Computed values

We ran HSE06 on Au1 Cu1 F6 (space group R-3) (+1.5% shear strain between [0001] and [11-20]) (remark: doubtful) and found that its calculated band gap is 0.54 eV. When S5 Se1 Zr3 (space group Cm) is calculated with HSEsol, the calculated band gap is 1.44 eV. We ran vdW-DF-cx on ordered Sc0.4Al0.6N (space group Imm2) (remark: doubtful: it includes the strain energy of another functional's geometry) and found that its formation enthalpy is -1.78 eV/atom. When ScAg2GaS4 (space group I-4) is calculated with MACE-MPA-0 (machine-learned potential), the incompressibility is 53 GPa. When Al4 Cu1 Si1 (space group R-3m) (on the lattice of PtAl4Si) is calculated with HSE03, the calculated band gap is 0.00 eV. We ran HSE06 on Cd1 S2 Se1 Zn2 (space group P3m1) and found that its volume is 18.5 Å³/atom. We ran HSE06 on VGeW (space group I4mm) and found that its N(E) within ~0.2 eV of EF is 0.711 states/eV per atom and its Fermi velocity averaged over the Fermi surface is 4.809 10⁵ m/s. We ran r²SCAN on C1 Cu1 Nb2 S2 (space group P3m1) (at 2.5 GPa) and found that its N(E) within ~0.2 eV of EF is 0.246 states/eV per atom.